Calculated properties

| Crystal | Space group | Case | Functional | Result |
|---|---|---|---|---|
| titanium niobium aluminum nitride TiNbAlN | P6̄m2, hexagonal | - | r2SCAN | formation energy from the elements -1.07 eV/atom |
| La10Sn4O3 | I4/mmm | - | r2SCAN | reflectance dip wavelength 490 nm; reflectance at the dip 40 % |
| Ag2Au4Sb | I4/mmm | - | r2SCAN | ħω_p (intraband, unscreened) 6.18 eV; lowest of the three principal unscreened plasma energies 6.06 eV; plasmonic figure of merit −ε′/ε″ at 633 nm 0.62; absorptance averaged over the solar spectrum in the opaque limit 27 %; luminous transmittance T_lum for a 10 nm thin film 22 %; width of the energy range where the principal components of Re ε differ in sign 0.00 eV |
| lithium yttrium molybdenum oxide LiYMo₃O₈ | P3m1, trigonal | - | r2SCAN+U | yttrium 4d occupation number per atom 1.0; Y 4d-band center vs. VBM (occupied states) -4.42 eV; molybdenum 4d occupation number per atom 3.7; Mo 4d-band center vs. VBM (occupied states) -3.85 eV; oxygen 2p occupation number per atom 5.0; O 2p-band center vs. VBM (occupied states) -3.89 eV |
| copper palladium oxide Cu₃Pd₄O₁₂ | Im3̄, cubic | - | r2SCAN | 400–700 nm absorption cross section per volume of a sphere in water in the small-particle limit 13 μm²/μm³; 700–1350 nm absorption cross section per volume of a sphere in water in the small-particle limit 5.3 μm²/μm³ |
| Y₃WO₆(BO₃) | P6₃, hexagonal | - | r2SCAN | mean net atomic charge of Y from Bader analysis 2.30 e; mean net atomic charge of W from Bader analysis 3.12 e; mean net atomic charge of B from Bader analysis 2.40 e; mean net atomic charge of O from Bader analysis -1.38 e |
| Co₃Ni intermetallic | Cmmm, orthorhombic | - | r2SCAN | first-neighbor distance r(Co–Co) 2.47 Å; distance between the nearest cobalt and nickel atoms 2.47 Å |
| Sc₂GeAs | Cmcm, orthorhombic | - | r2SCAN | formation energy from the elements -1.23 eV/atom |
| calcium cerium protactinium oxide CaCePa₂O₈ | I4̄m2, tetragonal | - | r2SCAN | me* (∥ ab) 15 m0; electron effective mass along the c axis 17 m0 |
| V5Ru6Zn | Immm | - | r2SCAN | fractional change in magnetic moment per fractional change in volume 5.68; B 254 GPa |
| uranium iridium silicide UIrSi | Pnma, orthorhombic | 193Ir Mössbauer spectrum | r2SCAN | δ(Ir) relative to metallic Ir 1.26 mm/s |
| copper chromium sulfide Cu₃CrS₄ | P4̄3m, cubic | - | r2SCAN | 400–700 nm absorption cross section per volume of a sphere in water in the small-particle limit 13 μm²/μm³; 700–1350 nm absorption cross section per volume of a sphere in water in the small-particle limit 3.1 μm²/μm³ |
| rubidium chromium fluoride RbCrF₆ | R3̄, rhombohedral | - | r2SCAN+U | formation energy from the elements -2.62 eV/atom |
| Ca4In3Ge4 | C2/m | - | r2SCAN | bulk elastic modulus 49 GPa |
| Y2RhIr3Si4 | P-4m2 | - | r2SCAN | DOS at the Fermi level 0.46 per eV per atom |
| potassium cadmium fluoride K₃CdF₇ | Cm, monoclinic | - | r2SCAN | first-neighbor distance r(F–F) 1.96 Å; distance between the nearest cadmium and fluorine atoms 2.14 Å; distance between the nearest potassium and fluorine atoms 2.57 Å |